Crystal & Case & Functional & Remark & Result \\
\hline
O-vacancy defect near the interface of an amorphous Al$_{2}$O$_{3}$ film on amorphous SiO$_{2}$ & 6.1 Å into the amorphous SiO2 from interface 1, total charge +1, reaction: among the atoms of Si-H-Si, a step that breaks Si-H and forms O-H & r2SCAN + harmonic transition-state theory & one path at one site in one model; a more direct path may be much lower; may include a change elsewhere in the stack; more than one step, with one saddle converged; only H's modes are counted; no tunnelling; not checked against measurements & KIE (k$_{H}$/k$_{D}$) of the forward reaction at 125 °C 2.3; KIE (k$_{H}$/k$_{D}$) of the forward reaction at 400 °C 1.8; reverse-rate isotope ratio, H over D, at T = 125 °C 4.4; reverse-rate isotope ratio, H over D, at T = 400 °C 2.5 \\
O vacancy near the interface between monoclinic HfO$_{2}$(001) and amorphous SiO$_{2}$, HfO$_{2}$ on top & 0.5 Å into the monoclinic HfO2 from interface 2, total charge +2, reaction: H in the O vacancy + H on a nearby anion → the vacancy + H2 & r2SCAN + harmonic transition-state theory & one path at one site in one model; an end point may not be fully relaxed; more than one step, with one saddle converged; the path dips below its start; only H's modes are counted, with one too many at the saddle; no tunnelling; not checked against measurements & KIE (k$_{H}$/k$_{D}$) of the forward reaction at 125 °C 1.1; KIE (k$_{H}$/k$_{D}$) of the forward reaction at 400 °C 1.0 \\
near-interface O vacancy in HfO$_{2}$/GaN(0001) & 1.5 Å into the amorphous HfO2 from interface 2, the N face, (000-1), of GaN against HfO2, total charge +1, reaction: H in the O vacancy → the vacancy + H on a nearby anion & r2SCAN + harmonic transition-state theory & one path at one site in one model; only H's modes are counted; no tunnelling; not checked against measurements & KIE (k$_{H}$/k$_{D}$) of the forward reaction at 125 °C 1.8; KIE (k$_{H}$/k$_{D}$) of the forward reaction at 400 °C 1.5; reverse-rate isotope ratio, H over D, at T = 125 °C 3.8; reverse-rate isotope ratio, H over D, at T = 400 °C 2.3 \\
near-interface Si dangling bond backed by three Si, HfO$_{2}$ on Si(001) & 0.7 Å into the Si from interface 2, the lower (001) face of Si against HfO2, total charge 0, reaction: Si-H → bare Si + H on a nearby anion & r2SCAN + harmonic transition-state theory & one path at one site in one model; only H's modes are counted; no tunnelling; the same calculation in HSE06 missed its lab check & KIE (k$_{H}$/k$_{D}$) of the forward reaction at 125 °C 2.1; KIE (k$_{H}$/k$_{D}$) of the forward reaction at 400 °C 1.7; reverse-rate isotope ratio, H over D, at T = 125 °C 5.0; reverse-rate isotope ratio, H over D, at T = 400 °C 2.7 \\
SiO$_{2}$ on fully strained Si$_{0.75}$Ge$_{0.25}$(001) (a$_{∥}$ = a_Si) & Si dangling bond (backed by two Si and one Ge, a centre of the Pb family) near the interface, 0.9 Å into the Si0.75Ge0.25 from interface 1, total charge 0, reaction: Si-H + H2S → Si-SH + H2 & r2SCAN + harmonic transition-state theory & one path at one site in one model; the reactants have a lower arrangement; only H's modes are counted; no tunnelling; not checked against measurements & KIE (k$_{H}$/k$_{D}$) of the forward reaction at 125 °C 3.0; KIE (k$_{H}$/k$_{D}$) of the forward reaction at 400 °C 2.1 \\
a Ge dangling bond (backed by two Si and one Ge) near the interface of SiO2 on relaxed Si0.5Ge0.5(001) & 0.5 Å into the Si0.5Ge0.5 from interface 2, total charge 0, reaction: Ge-H + HCl → Ge-Cl + H2 & r2SCAN + harmonic transition-state theory & one path at one site in one model; the start differs between HSE06 and r2SCAN; only H's modes are counted; no tunnelling; not checked against measurements & KIE (k$_{H}$/k$_{D}$) of the forward reaction at 125 °C 1.8; KIE (k$_{H}$/k$_{D}$) of the forward reaction at 400 °C 1.5 \\
O vacancy near the Si(001)/SiO$_{2}$ boundary (model no. 3) & 5.7 Å into the amorphous SiO2 from interface 1, total charge +1, reaction: Si-H-Si → Si-Si + H on a nearby anion & r2SCAN + harmonic transition-state theory & one path at one site in one model; only H's modes are counted; no tunnelling; not checked against measurements & KIE (k$_{H}$/k$_{D}$) of the forward reaction at 125 °C 1.6; KIE (k$_{H}$/k$_{D}$) of the forward reaction at 400 °C 1.5; reverse-rate isotope ratio, H over D, at T = 125 °C 3.4; reverse-rate isotope ratio, H over D, at T = 400 °C 2.1 \\
O vacancy near the interface of SiO$_{2}$ on the polar faces of GaN & 3.0 Å into the amorphous SiO2 from interface 1, the Ga face, (0001), of GaN against SiO2, total charge +1, reaction: Si-H-Si → Si-Si + H on a nearby anion & r2SCAN + harmonic transition-state theory & one path at one site in one model; only H's modes are counted; no tunnelling; not checked against measurements & KIE (k$_{H}$/k$_{D}$) of the forward reaction at 125 °C 2.2; KIE (k$_{H}$/k$_{D}$) of the forward reaction at 400 °C 1.7 \\
an O vacancy near the interface of orthorhombic Hf0.5Zr0.5O2(100) on amorphous Al2O3 & 0.1 Å into the orthorhombic Hf0.5Zr0.5O2 from interface 2, total charge +1, reaction: H in the O vacancy → the vacancy + H on a nearby anion & r2SCAN + harmonic transition-state theory & one path at one site in one model; the reactants have a lower arrangement; only H's modes are counted, with one too many at the saddle; no tunnelling; not checked against measurements & KIE (k$_{H}$/k$_{D}$) of the forward reaction at 125 °C 1.0; KIE (k$_{H}$/k$_{D}$) of the forward reaction at 400 °C 1.0 \\
near-interface Ge dangling bond backed by three Ge, SiO$_{2}$ on Ge(001) & 1.1 Å into the Ge from interface 2, total charge +1, reaction: Ge-H + H in a bond of the channel → bare Ge + H2 & r2SCAN + harmonic transition-state theory & one path at one site in one model; only H's modes are counted; no tunnelling; not checked against measurements & KIE (k$_{H}$/k$_{D}$) of the forward reaction at 125 °C 1.9; KIE (k$_{H}$/k$_{D}$) of the forward reaction at 400 °C 1.6 \\